crystal, system, functional, remark, result
clean (100) surface of TiN, "reaction [CHO2]* + MoCl5 → Cl* + [CHO2]MoCl4* at a full inhibitor layer of HCOOH (bound by HCOOH → CHO2* + ½ H2; 5.6 per nm²), surface cell area 1.78 nm², p = 10 Pa", transition-state theory on rev-vdW-DF2//r2SCAN+rVV10, "not checked against measurements; each molecule is taken to wait as the bound ion; from a constrained structure, not a true saddle; its electronic state is in doubt; with estimated vibrations", log10(k_−1/s⁻¹) for the reverse step at 400 °C 4.7
clean Mo(110) surface, "reaction MoOF4 → MoF4* + O* at a full inhibitor layer of butanethiol (bound by BuSH → C4H9S* + ½ H2; 5.9 per nm²), less one molecule per cell,, surface cell area 1.54 nm², p = 10 Pa", transition-state theory on rev-vdW-DF2//r2SCAN+rVV10, "not checked against measurements; from a constrained structure, not a true saddle; the inhibitors move aside, over an unknown barrier; the rate leaves out the wait in a deeper state, so may be far too fast; the top may be a constrained point on the way into the layer; with estimated vibrations", log10(k_−1/s⁻¹) for the reverse step at 400 °C -1.6; log10 γ (γ = reaction probability per collision) at 400 °C 0.0
amorphous HfO2 with 6.7×10¹⁴ OH/cm², "reaction O-H* + Hf(NMe2)4 → O-Hf(NMe2)3* + HNMe2 (Hf(NMe2)4 = tetrakis(dimethylamido)hafnium) at a full inhibitor layer of butanethiol (bound by BuSH + OH* → C4H9S* + H2O; 3.3 per nm²), less one molecule per cell,, surface cell area 1.19 nm², p = 10 Pa", transition-state theory on r2SCAN+rVV10, not checked against measurements; an unconfirmed saddle; one patch of a glass that a learned potential made; with estimated vibrations, log10(k_−1/s⁻¹) for the reverse step at 250 °C 8.0; log10 γ (γ = reaction probability per collision) at 250 °C -0.2
clean Ru(0001) surface, "reaction C3H8ClSi* + H2O → SiMe3Cl + OH* at a full inhibitor layer of chlorotrimethylsilane (bound by SiMe3Cl → SiC3H8Cl* + ½ H2; 1.9 per nm²), surface cell area 1.57 nm², p = 10 Pa", transition-state theory on optB88-vdW//r2SCAN+rVV10, r2SCAN+rVV10 missed its lab check on layers' densities and losses; a barrierless path may exist; some of the layer's molecules broke further as it was packed; the reference surface relaxed to a lower form; the surface rearranged as it relaxed, log10(k_−1/s⁻¹) for the reverse step at 250 °C 2.3; log10 γ (γ = reaction probability per collision) at 250 °C -10.1
clean W(110) surface, "reaction Mo(NtBu)2(NMe2)2 → Mo(NtBu)2(NMe2)* + NMe2* (Mo(NtBu)2(NMe2)2 = bis(tert-butylimido)bis(dimethylamido)molybdenum) at a full inhibitor layer of 3-hexyne (bound by hexyne → C6H9* + ½ H2; 3.4 per nm²), less one molecule per cell,, surface cell area 1.48 nm², p = 10 Pa", transition-state theory on r2SCAN+rVV10, "not checked against measurements; a higher saddle may lie on the way; a product has no bond to the surface, and might desorb; other bonds change too; the inhibitors move aside, over an unknown barrier; with estimated vibrations", log10(k_−1/s⁻¹) for the reverse step at 250 °C -18.3
amorphous Al2O3 with 7.2 F per nm², "reaction MoO2Cl2 → MoO2Cl* + Cl* at a full inhibitor layer of aniline (bound by aniline → aniline*; 0.9 per nm²), 1.11 nm² cell, gas at 10 Pa", transition-state theory on optB88-vdW//r2SCAN+rVV10, "not checked against measurements; from a constrained structure, not a true saddle; in the adsorbed product the ligand only bridges to the surface; one patch of a glass that a learned potential made; the constraint may raise the top; the slab has a lower form; with estimated vibrations", log10(k_−1/s⁻¹) for the reverse step at 400 °C 11.2
bare C54-TiSi2(001), "reaction [C4H9S]* + Ru(tmm)(CO)3 → [C4H9S]Ru(tmm)(CO)2* + CO (Ru(tmm)(CO)3 = tricarbonyl(trimethylenemethane)ruthenium) at a full inhibitor layer of butanethiol (bound by BuSH → C4H9S* + H*; 5.1 per nm²), less one molecule per cell,, 1.57 nm² cell, gas at 10 Pa", transition-state theory on rev-vdW-DF2//r2SCAN+rVV10, not checked against measurements; a higher saddle may lie on the way; an unconfirmed saddle; other bonds change too; the slab has a lower form; with estimated vibrations, log10(k_−1/s⁻¹) for the reverse step at 250 °C 11.5
amorphous SiO2 with 4.1×10¹⁴ OH/cm², "reaction O-H* + Hf(MeCp)2Me(OMe) → O-Hf(MeCp)2Me* + MeOH (Hf(MeCp)2Me(OMe) = methoxo(methyl)bis(methylcyclopentadienyl)hafnium) at a full inhibitor layer of trimethoxy(propyl)silane (bound by Si(nPr)(OMe)3 + H* → SiC5H13O2* + CH4O; 2.8 per nm²), less one molecule per cell,, surface cell area 1.45 nm², p = 10 Pa", transition-state theory on ωB97M-V//r2SCAN+rVV10, not checked against measurements; a spectator ligand has slipped on or left its metal; one patch of a glass that a learned potential made; the slab has a lower form; with estimated vibrations, log10(k_−1/s⁻¹) for the reverse step at 250 °C 11.3
amorphous Si3N4 with surface densities of 4.3 NH2 and 4.3 NH per nm², "reaction BuNH2 → C4H11N* (in which the surface's N-Si bond parts; BuNH2 = butylamine), surface cell area 1.16 nm², p = 10 Pa", transition-state theory on r2SCAN+rVV10, this method missed its lab check on sticking probabilities; its edge-sharing tetrahedra may be unusually reactive; one patch of a glass that a learned potential made; other bonds change too; the slab has a lower form, log10(k_−1/s⁻¹) for the reverse step at 250 °C -1.6
clean Cu(110) surface, "reaction Hf(NMe2)4 → C8H23HfN4* + H* (by C-H scission; Hf(NMe2)4 = tetrakis(dimethylamido)hafnium) at a full inhibitor layer of butanethiol (bound by BuSH → C4H9S* + ½ H2; 5.6 per nm²), less one molecule per cell,, surface cell area 1.08 nm², p = 10 Pa", transition-state theory on r2SCAN+rVV10, "not checked against measurements; a product has no bond to the surface, and might desorb; the inhibitors move aside, over an unknown barrier; with estimated vibrations", log10(k_−1/s⁻¹) for the reverse step at 250 °C 9.7